HSE06 on r2SCAN geometries predicts that a metal with a share of the trapped electrons at interstitial H (charge -1; with two electrons trapped on metals) in amorphous In-Ga oxide (In:Ga = 3:1) (remark: such values missed their lab check, which had only other elements; a learned potential made the glass; most sites may ionize in a larger cell; some sites aren't minima in HSE06; most sites include a lasting rearrangement of the glass; most sites are probably less stable than at charge +1) has a size of the quadrupole coupling C_Q of ¹¹⁵In (mean over 48 sites where that is In) of 280 MHz, a size of the quadrupole coupling C_Q of ¹¹⁵In (lowest of 48 sites where that is In) of 64 MHz, a size of the quadrupole coupling C_Q of ¹¹⁵In (highest of 48 sites where that is In) of 594 MHz, a scatter (1σ) of the size of the quadrupole coupling C_Q of ¹¹⁵In (over 48 sites where that is In) of 105 MHz, a size of the quadrupole coupling C_Q of ¹¹⁵In (mean over the 11 sites where it's bonded to 3 O) of 365 MHz and a size of the quadrupole coupling C_Q of ¹¹⁵In (mean over the 24 sites where it's bonded to 4 O) of 276 MHz.